Task: estimate the r²SCAN result for Ba3Cu2 (P4/mbm).
Answer: ⟨V$_{Bader}$⟩(Ba) 37.5 Å3 and ⟨V$_{Bader}$⟩(Cu) 35.0 Å3

Q: What does r2SCAN+U give for NiMn$_{3}$Cr$_{2}$P$_{6}$O$_{24}$ (P1, #1)?
A: The ⟨V$_{Bader}$⟩(Ni) is 8.7 Å3, the ⟨V$_{Bader}$⟩(Mn) is 7.3 Å3, the ⟨V$_{Bader}$⟩(Cr) is 8.8 Å3, the ⟨V$_{Bader}$⟩(P) is 2.8 Å3 and the ⟨V$_{Bader}$⟩(O) is 14.5 Å3.

Q: What does r²SCAN give for AgSb$_{2}$As (P4mm, #99)?
A: The ⟨V$_{Bader}$⟩(Ag) is 21.2 Å3, the ⟨V$_{Bader}$⟩(Sb) is 26.1 Å3 and the ⟨V$_{Bader}$⟩(As) is 23.9 Å3.

Q: What does r²SCAN give for P21/c clinopyroxene ScLiSi$_{2}$O$_{6}$?
A: The ⟨V$_{Bader}$⟩(Li) is 3.5 Å3, the ⟨V$_{Bader}$⟩(Sc) is 8.3 Å3, the ⟨V$_{Bader}$⟩(Si) is 2.7 Å3 and the ⟨V$_{Bader}$⟩(O) is 15.5 Å3.

Q: What does r²SCAN give for intermetallic CaLu$_{2}$ (Fd-3m, #227)?
A: The ⟨V$_{Bader}$⟩(Ca) is 17.9 Å3 and the ⟨V$_{Bader}$⟩(Lu) is 42.8 Å3.

Task: estimate the r²SCAN result for Sr2YPt4Sn3 (P-4m2).
Answer: ⟨V$_{Bader}$⟩(Sr) 19.6 Å3, ⟨V$_{Bader}$⟩(Y) 16.3 Å3, ⟨V$_{Bader}$⟩(Pt) 29.1 Å3 and ⟨V$_{Bader}$⟩(Sn) 22.6 Å3

Q: What does r²SCAN give for RbLiBeF4 (P63)?
A: The ⟨V$_{Bader}$⟩(Rb) is 25.5 Å3, the ⟨V$_{Bader}$⟩(Li) is 2.9 Å3, the ⟨V$_{Bader}$⟩(Be) is 1.3 Å3 and the ⟨V$_{Bader}$⟩(F) is 16.5 Å3.

Q: What does r2SCAN+U+rVV10 give for GeVI4 (C2/m)?
A: The ⟨V$_{Bader}$⟩(Ge) is 18.8 Å3, the ⟨V$_{Bader}$⟩(V) is 13.6 Å3 and the ⟨V$_{Bader}$⟩(I) is 43.1 Å3.

Q: What does r2SCAN+U+rVV10 give for Mn$_{2}$TeO$_{3}$Br$_{2}$ (P2$_{1}$/m, #11)?
A: The ⟨V$_{Bader}$⟩(Mn) is 10.9 Å3, the ⟨V$_{Bader}$⟩(O) is 13.9 Å3, the ⟨V$_{Bader}$⟩(Te) is 20.1 Å3 and the ⟨V$_{Bader}$⟩(Br) is 33.1 Å3.

Task: estimate the r²SCAN result for PtBaP$_{2}$O$_{7}$ (Pnma, #62).
Answer: ⟨V$_{Bader}$⟩(Ba) 25.6 Å3, ⟨V$_{Bader}$⟩(Pt) 18.5 Å3, ⟨V$_{Bader}$⟩(P) 2.8 Å3 and ⟨V$_{Bader}$⟩(O) 15.9 Å3

Q: What does r2SCAN+rVV10 give for AgGe$_{4}$Te$_{5}$ (I4/mmm, #139)?
A: The ⟨V$_{Bader}$⟩(Ag) is 20.2 Å3, the ⟨V$_{Bader}$⟩(Ge) is 19.6 Å3 and the ⟨V$_{Bader}$⟩(Te) is 31.4 Å3.

Q: What does r2SCAN+rVV10 give for C$_{4}$N$_{4}$Te (P2$_{1}$2$_{1}$2$_{1}$, #19)?
A: The ⟨V$_{Bader}$⟩(C) is 8.8 Å3, the ⟨V$_{Bader}$⟩(N) is 19.1 Å3 and the ⟨V$_{Bader}$⟩(Te) is 29.3 Å3.

Q: What does r2SCAN+U give for cesium europium iron oxide (CsEuFeO$_{3}$) (Cmcm, #63)?
A: The ⟨V$_{Bader}$⟩(Cs) is 36.0 Å3, the ⟨V$_{Bader}$⟩(Eu) is 17.6 Å3, the ⟨V$_{Bader}$⟩(Fe) is 10.6 Å3 and the ⟨V$_{Bader}$⟩(O) is 17.6 Å3.

Q: What does r²SCAN give for barium niobium oxide (BaNb$_{8}$O$_{14}$) (Pbam, #55)?
A: The ⟨V$_{Bader}$⟩(Ba) is 21.7 Å3, the ⟨V$_{Bader}$⟩(Nb) is 11.2 Å3 and the ⟨V$_{Bader}$⟩(O) is 12.6 Å3.

Task: estimate the r²SCAN result for WRh5Pt6 (Immm).
Answer: ⟨V$_{Bader}$⟩(W) 12.2 Å3, ⟨V$_{Bader}$⟩(Rh) 13.7 Å3 and ⟨V$_{Bader}$⟩(Pt) 15.8 Å3

Q: What does r²SCAN give for Sr2Ru2Si2C (C2/m)?
A: The ⟨V$_{Bader}$⟩(Sr) is 18.7 Å3, the ⟨V$_{Bader}$⟩(Ru) is 21.7 Å3, the ⟨V$_{Bader}$⟩(Si) is 22.2 Å3 and the ⟨V$_{Bader}$⟩(C) is 14.1 Å3.

Q: What does r²SCAN give for intermetallic MnAu$_{3}$Zn$_{2}$ (P4/mmm, #123)?
A: The ⟨V$_{Bader}$⟩(Mn) is 11.2 Å3, the ⟨V$_{Bader}$⟩(Au) is 20.5 Å3 and the ⟨V$_{Bader}$⟩(Zn) is 11.4 Å3.

Q: What does r²SCAN give for nickel vanadium sulfide (NiV$_{2}$S$_{4}$) (Fd-3m, #227)?
A: The ⟨V$_{Bader}$⟩(Ni) is 12.5 Å3, the ⟨V$_{Bader}$⟩(V) is 9.3 Å3 and the ⟨V$_{Bader}$⟩(S) is 21.4 Å3.

Q: What does r2SCAN+rVV10 give for C$_{12}$H$_{12}$Br$_{2}$Cl$_{2}$CuN$_{2}$ (P-1, #2)?
A: The ⟨V$_{Bader}$⟩(N) is 11.8 Å3, the ⟨V$_{Bader}$⟩(H) is 6.5 Å3, the ⟨V$_{Bader}$⟩(Cu) is 12.7 Å3, the ⟨V$_{Bader}$⟩(C) is 9.8 Å3, the ⟨V$_{Bader}$⟩(Br) is 39.1 Å3 and the ⟨V$_{Bader}$⟩(Cl) is 28.3 Å3.

Q: What does r²SCAN give for AuMn$_{4}$GeN$_{2}$ (P-6m2, #187)?
A: The ⟨V$_{Bader}$⟩(Mn) is 10.0 Å3, the ⟨V$_{Bader}$⟩(Au) is 21.0 Å3, the ⟨V$_{Bader}$⟩(Ge) is 18.6 Å3 and the ⟨V$_{Bader}$⟩(N) is 10.8 Å3.

Task: estimate the r2SCAN+rVV10 result for Sr$_{8}$As$_{2}$P$_{3}$ (Cmmm, #65).
Answer: ⟨V$_{Bader}$⟩(Sr) 22.1 Å3, ⟨V$_{Bader}$⟩(As) 54.2 Å3 and ⟨V$_{Bader}$⟩(P) 41.6 Å3

Task: estimate the r²SCAN result for intermetallic Ba$_{2}$Pd$_{4}$AlSn (P-3m1, #164).
Answer: ⟨V$_{Bader}$⟩(Ba) 29.0 Å3, ⟨V$_{Bader}$⟩(Pd) 25.5 Å3, ⟨V$_{Bader}$⟩(Al) 15.1 Å3 and ⟨V$_{Bader}$⟩(Sn) 25.2 Å3

Q: What does r²SCAN give for Mo$_{2}$KP$_{3}$O$_{14}$ (P2$_{1}$, #4)?
A: The ⟨V$_{Bader}$⟩(K) is 21.4 Å3, the ⟨V$_{Bader}$⟩(Mo) is 9.1 Å3, the ⟨V$_{Bader}$⟩(P) is 2.8 Å3 and the ⟨V$_{Bader}$⟩(O) is 16.9 Å3.

Task: estimate the r²SCAN result for La18Co28In3 (I4/mmm).
Answer: ⟨V$_{Bader}$⟩(La) 24.0 Å3, ⟨V$_{Bader}$⟩(Co) 16.3 Å3 and ⟨V$_{Bader}$⟩(In) 39.0 Å3

Task: estimate the r2SCAN+rVV10 result for BiBa$_{6}$Sb$_{2}$At$_{3}$ (C2/m, #12).
Answer: ⟨V$_{Bader}$⟩(Ba) 31.8 Å3, ⟨V$_{Bader}$⟩(Bi) 62.4 Å3, ⟨V$_{Bader}$⟩(Sb) 60.6 Å3 and ⟨V$_{Bader}$⟩(At) 62.7 Å3

Task: estimate the r2SCAN+rVV10 result for Fr$_{8}$Br$_{3}$Cl$_{5}$ (R-3m, #166).
Answer: ⟨V$_{Bader}$⟩(Fr) 45.6 Å3, ⟨V$_{Bader}$⟩(Br) 47.5 Å3 and ⟨V$_{Bader}$⟩(Cl) 40.1 Å3

Q: What does r²SCAN give for intermetallic Mg$_{2}$Ag$_{9}$In (P4/mmm, #123)?
A: The ⟨V$_{Bader}$⟩(Mg) is 6.2 Å3, the ⟨V$_{Bader}$⟩(Ag) is 20.3 Å3 and the ⟨V$_{Bader}$⟩(In) is 18.4 Å3.

Q: What does r²SCAN give for intermetallic Ni$_{3}$InSn$_{5}$ (C2/m, #12)?
A: The ⟨V$_{Bader}$⟩(Ni) is 15.5 Å3, the ⟨V$_{Bader}$⟩(In) is 23.2 Å3 and the ⟨V$_{Bader}$⟩(Sn) is 25.3 Å3.

Task: estimate the r2SCAN+U result for Ni2CoSbO6 (P1).
Answer: ⟨V$_{Bader}$⟩(Ni) 8.8 Å3, ⟨V$_{Bader}$⟩(Co) 7.9 Å3, ⟨V$_{Bader}$⟩(Sb) 9.1 Å3 and ⟨V$_{Bader}$⟩(O) 11.5 Å3

Q: What does r²SCAN give for intermetallic Ti$_{8}$Cu$_{3}$Ag (P4/mmm, #123)?
A: The ⟨V$_{Bader}$⟩(Ti) is 13.3 Å3, the ⟨V$_{Bader}$⟩(Cu) is 18.1 Å3 and the ⟨V$_{Bader}$⟩(Ag) is 21.9 Å3.

Q: What does r²SCAN give for intermetallic NbV$_{2}$Pd$_{9}$ (P4/mmm, #123)?
A: The ⟨V$_{Bader}$⟩(Nb) is 12.6 Å3, the ⟨V$_{Bader}$⟩(V) is 10.4 Å3 and the ⟨V$_{Bader}$⟩(Pd) is 16.2 Å3.

Task: estimate the r²SCAN result for intermetallic Ca$_{3}$GaAl (Cmcm, #63).
Answer: ⟨V$_{Bader}$⟩(Ca) 17.8 Å3, ⟨V$_{Bader}$⟩(Ga) 43.7 Å3 and ⟨V$_{Bader}$⟩(Al) 45.2 Å3